Simulation summary

LDA predicts that SrCaZn2Si2 (strontium calcium zinc silicide) [No. 164] has a DOS within ~0.2 eV of E_F of 0.248 states/eV per atom.

PBEsol predicts that intermetallic Ti8Nb (110) [No. 139] (6.1 Å film) has a DOS within ~0.2 eV of E_F of 2.035 states/eV per atom.